Computed values

* bimolecular oxidative-addition reaction between PtCl2(CO)(g) and CH3OH(g) producing PtH(CH3O)Cl2(CO)(g): PBE0-D3(BJ)//ωB97X-D3(BJ) (remark: the same calculation in ωB97M-V missed its lab check on transition metals' reaction enthalpies) enthalpy of reaction at 298 K 51.5 kJ/mol
* bimolecular gas-phase exchange IrCl(CO)3 + BH3 → IrH(CO)3 + BH2Cl: ωB97M-V//ωB97X-D3(BJ) (remark: not checked against measurements) enthalpy of reaction at 298 K -30.3 kJ/mol, ΔrG(100 °C, 1 bar) -38.3 kJ/mol, ΔrG(200 °C, 1 bar) -40.7 kJ/mol, ΔrG(300 °C, 1 bar) -43.0 kJ/mol, ΔrG(400 °C, 1 bar) -45.4 kJ/mol
* homogeneous gas reaction MoO2I2 + CH3OH → Mo(OHCH2O)(OH)I2 (addition route): CCSD(T)//ωB97X-D3(BJ) (remark: not checked against measurements) enthalpy of reaction at 298 K 46.0 kJ/mol
* gas-phase reaction AsH2(nPr) → AsH3 + propene: ωB97M(2)//PBE0-D3(BJ) (remark: not checked against measurements) reaction enthalpy at 298 K 89.9 kJ/mol
* gas-phase abstraction Mo((CH3)3CN)2(N(CH3)2)2 + H → Mo(CH3C(CH2)(CH3)N)((CH3)3CN)(N(CH3)2)2 + H2: r²SCAN-D4//ωB97X-D3(BJ) (remark: the same calculation in ωB97M-V missed its lab check on transition metals' reaction enthalpies; a species has a lower, rearranged form) enthalpy of reaction at 298 K -21.3 kJ/mol
* the gas-phase silylation ScCl3 + SiH4 → Sc(SiH3)Cl2 + HCl: PW6B95-D3(BJ)//ωB97X-D3(BJ) (remark: not checked against measurements) enthalpy of reaction at 298 K 219.8 kJ/mol
* gas-phase reaction MoCl5 + NH3 → MoCl4(NH2) + HCl: ωB97M(2)//PBE0-D3(BJ) (remark: not checked against measurements) reaction enthalpy at 298 K -19.5 kJ/mol
* gas-phase oxidative addition NbCp(CO)3 + SiH4 → NbH(SiH3)Cp(CO)3: r²SCAN-D4//ωB97X-D3(BJ) (remark: the same calculation in ωB97M-V missed its lab check on transition metals' reaction enthalpies) enthalpy of reaction at 298 K -95.9 kJ/mol
* gas-phase reaction ZnH(iPr) → ZnH2 + propene: r²SCAN-D4//PBE0-D3(BJ) (remark: not checked against measurements) reaction enthalpy at 298 K 86.9 kJ/mol
* gas-phase reaction RhI3 → RhI2 + I: r²SCAN+rVV10//PBE0-D3(BJ) (remark: not checked against measurements; a ground state's spin is unsure) reaction enthalpy at 298 K 182.0 kJ/mol
* gas-phase reaction CH3CHCHCCH → CH2CCHCCH + H2: rev-vdW-DF2//PBE0-D3(BJ) (remark: not checked against measurements) reaction enthalpy at 298 K 165.5 kJ/mol
* the gas-phase ligand exchange AlF3 + Si2H6 → AlHF2 + SiH3SiH2F: CCSD(T)//ωB97X-D3(BJ) (remark: not checked against measurements) enthalpy of reaction at 298 K 52.5 kJ/mol